Q: What does HSE06 on r²SCAN geometries give for an O atom (bonded to 1 In and 2 Zn; 2.53 Å from the defect) at interstitial H (charge -1; as a hydroxyl; nearest metals Zn at 2.4 Å, Ga at 2.6 Å, In at 2.6 Å, In at 2.9 Å and Zn at 3.2 Å) in amorphous InGaZnO4 (remark: such values missed their lab check; a learned potential made the glass; it may ionize in a larger cell; metals trap two of the electrons, and in HSE06 such forms are almost never as stable as charge +1; includes a lasting rearrangement of the glass)?
A: The quadrupole coupling C_Q of ¹⁷O is 5.66 MHz.